Computed values

Compound  Symmetry  Case  Method  Remark  Result
cobalt tungsten phosphide CoWP  #62  (001) face, film thickness 10.0 Å  PBEsol  -  work function 4.41 eV
MoSSe  #186  sheet, 1 layer thick  PBE+D3(BJ)  doubtful  electron affinity 4.30 eV